Computed values

When orthorhombic CsSnBi in C222₁, orthorhombic (temperature: 300) is calculated with Boltzmann equation in r²SCAN, the mean lattice thermal conductivity at 300 K by the Boltzmann equation in r2SCAN is 0.26 W/(m K), the lattice thermal conductivity in its worst direction at 300 K by the Boltzmann equation in r2SCAN is 0.25 W/(m K), the ratio of the best direction's lattice thermal conductivity to the worst's at 300 K by the Boltzmann equation in r2SCAN is 1.05, the mean width of the phonons, as a share of their frequency, at 300 K by the Boltzmann equation in r2SCAN is 3.70 % and the share of the lattice thermal conductivity that is tunnelling between modes at 300 K by the Boltzmann equation in r2SCAN is 12.32 %.
We ran Boltzmann equation in r²SCAN on rhombohedral Be₅Ga₂N₂S₅ in R3m, rhombohedral (temperature: 300, grain: 20) and found that its mean lattice thermal conductivity at 300 K by the Boltzmann equation in r2SCAN is 66.42 W/(m K), its lattice thermal conductivity in its worst direction at 300 K by the Boltzmann equation in r2SCAN is 29.63 W/(m K), its ratio of the best direction's lattice thermal conductivity to the worst's at 300 K by the Boltzmann equation in r2SCAN is 2.86, its mean width of the phonons, as a share of their frequency, at 300 K by the Boltzmann equation in r2SCAN is 0.32 %, its share of the lattice thermal conductivity that is tunnelling between modes at 300 K by the Boltzmann equation in r2SCAN is 0.71 % and its mean lattice thermal conductivity in r2SCAN at 300 K in grains of 20 nm is 12.56 W/(m K).
When cubic BeTe in F-43m, cubic (temperature: 300) is calculated with Boltzmann equation in r²SCAN+rVV10, the mean lattice thermal conductivity at 300 K by the Boltzmann equation in r2SCAN is 83.42 W/(m K), the lattice thermal conductivity in r2SCAN with dispersion forces at 300 K in the worst direction is 83.4 W/(m K), the ratio of the best direction's lattice thermal conductivity to the worst's at 300 K by the Boltzmann equation in r2SCAN is 1.00, the mean width of the phonons, as a share of their frequency, at 300 K by the Boltzmann equation in r2SCAN is 0.20 % and the share of the lattice thermal conductivity that is tunnelling between modes at 300 K by the Boltzmann equation in r2SCAN is 0.26 %.
We ran Boltzmann equation in r²SCAN on monoclinic NaAuO₂ in C2/m, monoclinic (temperature: 300) and found that its mean lattice thermal conductivity at 300 K by the Boltzmann equation in r2SCAN is 17.88 W/(m K), its lattice thermal conductivity in r2SCAN at 300 K in the worst direction is 3.73 W/(m K), its ratio of the lattice thermal conductivity in r2SCAN at 300 K in the best direction to that in the worst is 11.8, its mean width of the phonons, as a share of their frequency, in r2SCAN at 300 K is 2.5 % and its share of the lattice thermal conductivity that is tunnelling between modes at 300 K by the Boltzmann equation in r2SCAN is 1.01 %.
We ran Boltzmann equation in r²SCAN on TaNb3B4O16 in P-4m2 (temperature: 300) and found that its mean lattice thermal conductivity at 300 K by the Boltzmann equation in r2SCAN is 33.08 W/(m K), its lattice thermal conductivity in r2SCAN at 300 K in the worst direction is 30.1 W/(m K), its ratio of the best direction's lattice thermal conductivity to the worst's at 300 K by the Boltzmann equation in r2SCAN is 1.30, its mean width of the phonons, as a share of their frequency, at 300 K by the Boltzmann equation in r2SCAN is 0.66 % and its share of the lattice thermal conductivity that is tunnelling between modes at 300 K by the Boltzmann equation in r2SCAN is 1.69 %.
When orthorhombic MgAl₂SiN₄ in Pmn2₁, orthorhombic (temperature: 300, grain: 20) is calculated with Boltzmann equation in r²SCAN, the mean lattice thermal conductivity at 300 K by the Boltzmann equation in r2SCAN is 102.22 W/(m K), the lattice thermal conductivity in its worst direction at 300 K by the Boltzmann equation in r2SCAN is 98.46 W/(m K), the ratio of the best direction's lattice thermal conductivity to the worst's at 300 K by the Boltzmann equation in r2SCAN is 1.07, the mean width of the phonons, as a share of their frequency, at 300 K by the Boltzmann equation in r2SCAN is 0.29 %, the share of the lattice thermal conductivity that is tunnelling between modes at 300 K by the Boltzmann equation in r2SCAN is 0.29 % and the mean lattice thermal conductivity in r2SCAN at 300 K in grains of 20 nm is 15.4 W/(m K).
We ran Boltzmann equation in r²SCAN on tetragonal LaAc₂BiThO₄Te in P4/nmm, tetragonal (temperature: 300) and found that its mean lattice thermal conductivity at 300 K by the Boltzmann equation in r2SCAN is 5.50 W/(m K), its lattice thermal conductivity in r2SCAN at 300 K in the worst direction is 1.60 W/(m K), its ratio of the lattice thermal conductivity in r2SCAN at 300 K in the best direction to that in the worst is 4.7, its mean width of the phonons, as a share of their frequency, in r2SCAN at 300 K is 1.6 % and its share of the lattice thermal conductivity that is tunnelling between modes at 300 K by the Boltzmann equation in r2SCAN is 3.36 %.
When GaSi3Se in P-3m1 (temperature: 300) is calculated with Boltzmann equation in r²SCAN+rVV10, the mean lattice thermal conductivity at 300 K by the Boltzmann equation in r2SCAN is 24.88 W/(m K), the mean width of the phonons, as a share of their frequency, in r2SCAN with dispersion forces at 300 K is 0.5 % and the share of the lattice thermal conductivity that is tunnelling between modes at 300 K by the Boltzmann equation in r2SCAN is 0.78 %.
When tetragonal Sr₄PtAs₂ in I-42d, tetragonal (temperature: 300) is calculated with Boltzmann equation in r²SCAN+rVV10, the mean lattice thermal conductivity at 300 K by the Boltzmann equation in r2SCAN is 1.20 W/(m K), the lattice thermal conductivity in its worst direction at 300 K by the Boltzmann equation in r2SCAN is 1.12 W/(m K), the ratio of the best direction's lattice thermal conductivity to the worst's at 300 K by the Boltzmann equation in r2SCAN is 1.20, the mean width of the phonons, as a share of their frequency, at 300 K by the Boltzmann equation in r2SCAN is 2.13 % and the share of the lattice thermal conductivity that is tunnelling between modes at 300 K by the Boltzmann equation in r2SCAN is 18.28 %.
We ran Boltzmann equation in r²SCAN on rhombohedral ZnGaPS in R3m, rhombohedral (temperature: 300, grain: 20) and found that its mean lattice thermal conductivity at 300 K by the Boltzmann equation in r2SCAN is 31.24 W/(m K), its lattice thermal conductivity in its worst direction at 300 K by the Boltzmann equation in r2SCAN is 30.31 W/(m K), its ratio of the best direction's lattice thermal conductivity to the worst's at 300 K by the Boltzmann equation in r2SCAN is 1.09, its mean width of the phonons, as a share of their frequency, at 300 K by the Boltzmann equation in r2SCAN is 1.20 %, its share of the lattice thermal conductivity that is tunnelling between modes at 300 K by the Boltzmann equation in r2SCAN is 0.37 % and its mean lattice thermal conductivity in r2SCAN at 300 K in grains of 20 nm is 4.44 W/(m K).
When rhombohedral AlRhO₃ in R3m, rhombohedral (temperature: 300) is calculated with Boltzmann equation in r²SCAN, the mean lattice thermal conductivity at 300 K by the Boltzmann equation in r2SCAN is 90.47 W/(m K), the lattice thermal conductivity in r2SCAN at 300 K in the worst direction is 47.5 W/(m K), the ratio of the best direction's lattice thermal conductivity to the worst's at 300 K by the Boltzmann equation in r2SCAN is 2.35, the mean width of the phonons, as a share of their frequency, at 300 K by the Boltzmann equation in r2SCAN is 0.41 % and the share of the lattice thermal conductivity that is tunnelling between modes at 300 K by the Boltzmann equation in r2SCAN is 0.21 %.
We ran Boltzmann equation in r²SCAN on ZnAl2GeN4 in I-42m (temperature: 300, grain: 20) and found that its mean lattice thermal conductivity at 300 K by the Boltzmann equation in r2SCAN is 79.14 W/(m K), its lattice thermal conductivity in its worst direction at 300 K by the Boltzmann equation in r2SCAN is 74.76 W/(m K), its ratio of the best direction's lattice thermal conductivity to the worst's at 300 K by the Boltzmann equation in r2SCAN is 1.09, its mean width of the phonons, as a share of their frequency, at 300 K by the Boltzmann equation in r2SCAN is 0.43 %, its share of the lattice thermal conductivity that is tunnelling between modes at 300 K by the Boltzmann equation in r2SCAN is 0.23 % and its mean lattice thermal conductivity in r2SCAN at 300 K in grains of 20 nm is 10.5 W/(m K).
When tetragonal Ag₂ZnSiTe₄ in I-4, tetragonal (temperature: 300) is calculated with Boltzmann equation in r²SCAN+rVV10, the mean lattice thermal conductivity at 300 K by the Boltzmann equation in r2SCAN is 1.03 W/(m K), the lattice thermal conductivity in its worst direction at 300 K by the Boltzmann equation in r2SCAN is 0.98 W/(m K), the ratio of the best direction's lattice thermal conductivity to the worst's at 300 K by the Boltzmann equation in r2SCAN is 1.07, the mean width of the phonons, as a share of their frequency, at 300 K by the Boltzmann equation in r2SCAN is 3.87 % and the share of the lattice thermal conductivity that is tunnelling between modes at 300 K by the Boltzmann equation in r2SCAN is 8.98 %.
When Cs2RbBi2NbV2O12 in C2/c (temperature: 300) is calculated with Boltzmann equation in r²SCAN, the mean lattice thermal conductivity at 300 K by the Boltzmann equation in r2SCAN is 0.88 W/(m K), the lattice thermal conductivity in its worst direction at 300 K by the Boltzmann equation in r2SCAN is 0.75 W/(m K), the ratio of the best direction's lattice thermal conductivity to the worst's at 300 K by the Boltzmann equation in r2SCAN is 1.49, the mean width of the phonons, as a share of their frequency, at 300 K by the Boltzmann equation in r2SCAN is 4.70 % and the share of the lattice thermal conductivity that is tunnelling between modes at 300 K by the Boltzmann equation in r2SCAN is 41.63 %.
When tetragonal LiBSe₂ in I-42d, tetragonal (temperature: 300, grain: 20) is calculated with Boltzmann equation in r²SCAN+rVV10, the mean lattice thermal conductivity at 300 K by the Boltzmann equation in r2SCAN is 10.50 W/(m K), the lattice thermal conductivity in its worst direction at 300 K by the Boltzmann equation in r2SCAN is 10.09 W/(m K), the ratio of the best direction's lattice thermal conductivity to the worst's at 300 K by the Boltzmann equation in r2SCAN is 1.12, the mean width of the phonons, as a share of their frequency, at 300 K by the Boltzmann equation in r2SCAN is 1.30 %, the share of the lattice thermal conductivity that is tunnelling between modes at 300 K by the Boltzmann equation in r2SCAN is 2.00 % and the mean lattice thermal conductivity in r2SCAN with dispersion forces at 300 K in grains of 20 nm is 3.3 W/(m K).
We ran Boltzmann equation in r²SCAN on HgCdTe2 in I-42d (temperature: 300) and found that its mean lattice thermal conductivity at 300 K by the Boltzmann equation in r2SCAN is 0.87 W/(m K), its lattice thermal conductivity in its worst direction at 300 K by the Boltzmann equation in r2SCAN is 0.85 W/(m K), its ratio of the best direction's lattice thermal conductivity to the worst's at 300 K by the Boltzmann equation in r2SCAN is 1.05, its mean width of the phonons, as a share of their frequency, at 300 K by the Boltzmann equation in r2SCAN is 6.00 % and its share of the lattice thermal conductivity that is tunnelling between modes at 300 K by the Boltzmann equation in r2SCAN is 11.00 %.